Computed values

[ωB97M(2)//PBE0-D3(BJ)] gas-phase reaction MgCl(SMe) → MgCl + SMe (remark: not checked against measurements): bond dissociation enthalpy, ΔH_298 = 295.7 kJ mol⁻¹
[r2SCAN+rVV10] Si-alloyed polar Pca2₁ Hf0.5Zr0.5O2 with Si on 6.25% of cation sites, (001) thin film under -2% epitaxial strain, equal biaxial, one Hf15Zr15Si2O64 SQS supercell, single-domain, Cartesian 1 along the longest lattice vector of the polar cell, 3 along +P with fluorite as the zero of polarization (remark: not checked against measurements): C11 = 375 GPa, C22 = 387 GPa, C33 = 415 GPa, C23 = 136 GPa, C13 = 118 GPa, C12 = 159 GPa
[r2SCAN+rVV10 on rescaled rev-vdW-DF2 geometries] Mn substituting for one Mo atom 2.3 Å beneath the stepped Mo(321) surface (remark: the same calculation in rev-vdW-DF2 missed its lab check on pure metals): substitution energy E_sub (references: gas-phase Mn atom, bulk solid Mo) = -3.01 eV
[RPA+rSE@PBEsol//r2SCAN+rVV10] dimethylaluminum chloride on Si(100)(2×1) with one Br on every dimer atom, adsorbed without dissociation, 0.85/nm² (remark: not checked against measurements; counts from the monomer, though the vapour can be largely dimers; at best metastable, as a reacted form is lower in r2SCAN+rVV10): binding energy to the surface (negative if bound) = -0.44 eV